DFT results

Compound	Space group	Case	Functional	Remark	Calculated smallest direct gap [eV]
HLi	No. 225	-	WC	-	2.825
HgS$_2$Zn	No. 156	(10$\bar{1}$0) biaxial strain, ε = +1%	HSE06@PBE	-	1.365
SSeSn	-	ultrathin sheet, uniaxial strain of -2.4% parallel to the shortest primitive vector	optB88-vdW	-	1.309
MoSeTe	No. 160	(0001) biaxial strain, ε = +1%	PBE+rVV10L	-	1.295
La$_2$O$_{10}$PdTi$_3$	No. 119	-	DFT (PBEsol)	doubtful: the gap is so narrow that the bands may be crossed or inverted	0.380
GeS$_2$	-	ultrathin sheet, uniaxially strained in-plane by -1.5%, normal to a shortest lattice vector	vdW-DF-cx	-	1.524
Al$_6$N$_5$P	No. 8	-3% biaxial strain parallel to (001), zero out-of-plane strain	HSE06@PBE	-	1.545
Se$_3$TeW$_2$	-	ultrathin sheet	DFT (PBEsol)	-	1.495